## wurtzite GaN alloyed with Ca and Ti at 4.17% and 4.17% of the cation sites, respectively, relaxed lattice parameters and positions (zero stress), one Ga₄₄Ca₂Ti₂N₄₈ SQS, no configurational averaging
PBEsol results
remark: not checked against measurements
unit-cell dimension a: 3.211 angstrom
cell parameter c: 5.204 angstrom

## polar Pca2₁ phase of ZrO₂ with 6.25 cat.% Lu and 6.25 cat.% Nb, relaxed lattice parameters and positions (zero stress), one Zr₂₈Lu₂Nb₂O₆₄ SQS, no configurational averaging
r²SCAN results
remark: not checked against measurements
unit-cell dimension a: 5.287 angstrom
lattice parameter b: 5.072 angstrom
cell parameter c: 5.099 angstrom